DFT results

Compound, System, Method, Remark, Result
α-cristobalite SiO2(101) with 4.9 single silanols per nm², "reaction O-Zr(NEtMe)3* + H2O + H2O → O-Zr(NEtMe)2(OH)* + HNEtMe + H2O (co-reactant's ligand exchange; following O-H* + Zr(NEtMe)4 → O-Zr(NEtMe)3* + HNEtMe; the grafted Zr is bonded to one O and one OH of the surface), 1.63 nm² cell", r²SCAN+rVV10, other bonds change too, change in outward dipole moment per cell from the initial surface to the transition state 0.41 e Å
the gas-phase oxidative addition Mo(EtCp)2 + NH3 → MoH(EtCp)2(NH2), -, ωB97X-D3(BJ), -, "ΔS‡(298 K, 1 bar) relative to separated reactants on the singlet surface -179.0 J/(mol K); vibrational zero-point component of Δ‡H on the singlet PES referenced to the separated reactants 2.5 kJ/mol"
Si₀.₅Ge₀.₅(100)-(2×1):Cl with one Cl per dimer atom, "surface Si atom (bonded to Cl and 2 Ge, and to O of the adsorbate; 1.7 Å below the adsorbate-free surface's top heavy atom) beside adsorbed atomic O, coverage 0.82 per nm²", r²SCAN+rVV10, one random arrangement of the alloy; a bond of the surface opens, bond distance R(Si–Cl) 2.03 Å; Si-Ge bond length (min) 2.38 Å; distance from Si to its farthest bonded Ge neighbor 2.46 Å; Si–O bond length to the adsorbate 1.63 Å
non-crystalline In–Ga–Zn oxide with [In]:[Ga]:[Zn] = 3:1:2, "O atom (bonded to 2 In, 1 Ga and 1 Zn; 2.71 Å from the defect) at an O vacancy with one H 2.3 Å away (charge -1; as H on metal; the missing O was bonded to 3 In and 1 Ga; the metals nearest to the vacant site are Ga at 1.8 Å, In at 2.1 Å, In at 2.3 Å, In at 2.7 Å and Zn at 3.0 Å)", r2SCAN meta-GGA, "such values missed their lab check; a learned potential made the glass; the structure isn't a minimum in HSE06; it may ionize in a larger cell; metals trap two of the electrons, and in HSE06 such forms are almost never as stable as charge +1; the sign means little, as η is near 1", ¹⁷O quadrupole coupling C_Q (eQV_zz/h) 3.80 MHz; EFG asymmetry parameter η 0.95
reaction TaH3Cp2(g) + 2 SiH3CH3(g) → TaSi2(s) + 2 CpH(g) + 2/3 CH3CCH(g) + 31/6 H2(g), -, optB88-vdW//rev-vdW-DF2, "this method missed its lab check, putting depositions too far uphill", ΔE_elec of reaction 2.43 eV; reaction Gibbs energy at 200 °C with all gaseous species at partial pressures of 1 bar -0.78 eV; reaction Gibbs energy at 300 °C with all gaseous species at partial pressures of 1 bar -1.37 eV; reaction Gibbs energy at 400 °C with all gaseous species at partial pressures of 1 bar -1.97 eV
non-crystalline Ga-Zn oxide of metal composition Ga:Zn = 1:2, "O atom (bonded to 1 Ga and 3 Zn; 2.96 Å from the defect) at an O vacancy holding one H (charge +1; as H on metal; the missing O was bonded to 1 Ga and 2 Zn; nearest metals Ga at 1.7 Å, Zn at 2.0 Å, Zn at 2.1 Å, Ga at 3.0 Å and Zn at 3.4 Å)", LAK on r²SCAN geometries, such values missed their lab check; a learned potential made the glass, ¹⁷O quadrupole coupling C_Q (eQV_zz/h) -1.37 MHz
non-crystalline In-Ga oxide of metal composition In:Ga = 2:1, "In atom (bonded to 5 O and 1 H; to 6 O without the defect; 2.16 Å from the defect) at an O vacancy holding one H (charge +1; as H on metal; the missing O was bonded to 2 In and 2 Ga; nearest metals Ga at 2.0 Å, In at 2.0 Å, In at 2.2 Å, Ga at 2.5 Å and Ga at 3.7 Å)", r2SCAN meta-GGA, "such values missed their lab check, which had only other elements; a learned potential made the glass", ¹¹⁵In NMR quadrupolar coupling parameter C_Q -186 MHz; EFG asymmetry parameter η 0.79
the aqueous cleavage of the Sn-O bond of SnF3-OSn(OH)3 (a cluster model of SnO2) by HF2⁻, "3 further explicit waters, etchant at 1 mol/L, a path on which the metal first binds the new group", PBE0-D3(BJ)/SMD//B3LYP-D4, "this method missed its lab check; the change with temperature is unreliable; the metal has fewer neighbors than in many solids, so may react far more easily than its film; the metal may hold too few waters; ωB97M-V's barriers on metals are below measured ones; forms with a further bridge, which can be much lower, were left out", "log₁₀(k_TST/s⁻¹) per bond (80 °C, [etchant] = 1 M) 0.0"
"near-interface V_Ga, fully strained (pseudomorphic) Al₀.₅Ga₀.₅N on GaN(0001)", "6.2 Å into the GaN from interface 1, the Ga face, (0001), of GaN against Al0.5Ga0.5N, at a site bonded to 4 N", r2SCAN meta-GGA, one site in one model; a metastable level in HSE06; the defect moves or rebonds away from this site; the same calculation in HSE06 missed its lab check, +3/+2 trap level above the GaN valence band edge 0.33 eV
H-terminated InN(0001), "reaction GeH4(g) + H* → GeH3* + H2(g) (exchange with a surface group; the molecule's H atom bonds to the surface group's H atom, and the rest of the molecule stays on the surface) at a surface In atom, H on three top atoms in four, 1.30 nm² cell", transition-state theory on r²SCAN+rVV10, not checked against measurements, "log₁₀ of the rate of crossing the barrier from the gas, per free site, in s⁻¹, at p = 1 Torr and T = 400 °C 1.5; log₁₀ of the rate of crossing the barrier from the gas, per free site, in s⁻¹, at p = 1 Torr and T = 550 °C 1.9; log₁₀ of the rate of crossing the barrier from the gas, per free site, in s⁻¹, at p = 1 Torr and T = 700 °C 2.1; log10[k(400 °C)/s⁻¹], starting from the adsorbed state 6.4; log10[k(550 °C)/s⁻¹], starting from the adsorbed state 7.3; log10[k(700 °C)/s⁻¹], starting from the adsorbed state 8.0"
a Si dangling bond (backed by two Si and one O) near the interface of HfSiO4 on Si(001), "0.7 Å into the Si from interface 1, the upper (001) face of Si against HfSiO4, total charge 0, reaction: Si-H + HCl → Si-Cl + H2", HSE06 hybrid DFT, one path at one site in one model; the products have a lower arrangement; not checked against measurements, final-state energy relative to the isolated neutral passivated site and gas-phase HCl 0.47 eV
CH4 adsorbed on Ru/Si-terminated CsCl-type RuSi(110) precovered with 8.2 CH3 per nm², 0.97 nm² cell, RPBE//rev-vdW-DF2, the same calculation in rev-vdW-DF2 missed its lab check on clean surfaces; the surface itself rearranges, "Ead (negative = bound) 0.06 eV; E_ads − E_ads(clean surface), positive if weaker -0.02 eV"
the reaction Ru(CH3)Cp(CO)* → Ru(CH3)(Cp)* + CO* on Ru(0001), -, harmonic transition-state theory on RPBE//rev-vdW-DF2, "an adsorbate's ring lies on the surface, and has nearly left its metal", "log10(k_rev/s⁻¹) at 300 °C, per site at unit coverages 9.1"
the reaction Cu(C2H4)* → Cu* + C2H4* on Al/Cu-terminated η2-CuAl(001) (axes b < c < a), -, rev-vdW-DF2, this method missed its lab check, "forward barrier Ea,fwd, referenced to the adsorbed reactant 0.60 eV"
argutite (GeO₂), "point defect Co_{Ge}, net spin 0 μB at charge -1 and 1 μB at charge -2, in a metastable form at charge -2", HSE06 + one-dimensional multiphonon theory, "a lower electronic state was found; a real capture probably passes through an excited state; such values missed their lab check badly, and real capture can be far faster", "σn(T = 300 K) for direct multiphonon capture of an electron at a defect of charge -1 9.4e-21 cm²; σn(T = 150 K) for direct multiphonon capture of an electron at a defect of charge -1 2.3e-22 cm²; σn(T = 450 K) for direct multiphonon capture of an electron at a defect of charge -1 1.1e-19 cm²; electron trapping coefficient at room temperature via direct multiphonon emission, trap charge state -1 prior to capture 2.1e-13 cm³/s; Eσ for electron capture near 300 K, initial charge state q = -1 0.16 eV"
non-crystalline In-Zn oxide of metal composition In:Zn = 1:2, "O atom (bonded to 2 In and 3 Zn; 2.53 Å from the defect) at interstitial H (charge -1; as H on metal; nearest metals Zn at 1.6 Å, In at 1.9 Å, Zn at 2.1 Å, Zn at 2.6 Å and Zn at 3.2 Å)", LAK on r²SCAN geometries, such values missed their lab check; a learned potential made the glass; usually not the lowest form at this charge, ¹⁷O quadrupole coupling C_Q (eQV_zz/h) 1.11 MHz